Compound & Method & Remark & Result \\
\hline
cubic HfRu(110) on α-Al$_{4}$SiC$_{4}$(10$\bar{1}$0) & r2SCAN+rVV10 & this method failed a lab check: work of separation & work of separation 3.40 J/m² \\
AlB2-type YSi$_{2}$(10$\bar{1}$0) on X$_{1}$-La$_{2}$SiO$_{5}$(010), fit 2 & r2SCAN+rVV10 & this method failed a lab check: work of separation & work of separation 0.707 J/m² \\
P42/nmc ZrO2(001) on Pa-3 RuS2(100) & r2SCAN+rVV10 & - & work of separation 0.770 J/m²; shortest distance across 2.21 Å; interface dipole 0.538 eV \\
Chevrel-phase Mo$_{3}$Te$_{4}$(10$\bar{1}$1) on orthorhombic AlInN$_{2}$(010) [wurtzite (10-10)] & r2SCAN+rVV10 & this method failed a lab check: work of separation & work of separation 0.855 J/m² \\